DFT results

Formula	System	Functional	Theoretical minimum direct band gap [eV]
1T-HfS<sub>2</sub>	-2% [1-100] uniaxial strain	r2SCAN+D3(BJ)-ATM	2.188